We ran HSE on Cu on Zn's site next to Sn on Zn's site in wurtzite ZnO (P63mc) (charge +2, spin 1/2, about C1 symmetry, nucleus: Zn with 4 O at 1.93 to 2.06 Å, 3.32 Å from the atom with the most spin) (remark: the isotropic part lacks core polarization) and found that its isotropic hyperfine coupling constant of ⁶⁷Zn is -1.69 MHz and its b(⁶⁷Zn) (hyperfine convention A∥ = a + 2b) is 0.30 MHz.